r²SCAN run on cubic Ge2 Ir2 Os1 Ti2 [F-43m], (310) surface finished: work function Φ = 4.15 eV
r²SCAN run on D022 HfGa3 [I4/mmm], (112) surface finished: work function Φ = 3.98 eV
GGA-PBEsol run on ScGe2Te2 [R-3m], (0001) surface finished: work function Φ = 5.33 eV
r²SCAN run on trigonal Ba2 Pd1 Pt1 [P-3m1], (10-12) surface finished: work function Φ = 2.39 eV
DFT-LDA run on orthorhombic Cu1 Si3 Sr3 Zn2 [Cmcm], (001) surface finished: work function Φ = 1.89 eV
r²SCAN run on CsCl-type IrGa, (211) surface finished: work function Φ = 4.89 eV
r²SCAN run on orthorhombic O6 Sc4 Y1 [Cmcm], (001) surface finished: work function Φ = 3.69 eV
r2SCAN+rVV10 run on trigonal Ge2 Te3 [P-31m], (10-12) surface finished: work function Φ = 4.80 eV